compound; system; functional; remark; length of the newly formed Ge-H bond in the product [Å]
Ge(100)-(2×1), with one Cl on each dimer atom; etch step (*Ge)2(*GeCl)GeCl + H(g) → (*Ge)(*GeCl)GeHCl + *Ge• (H• breaking the Ge-Ge back bond), 1.28 nm² cell; r2SCAN+rVV10; its electronic state is in doubt; 1.54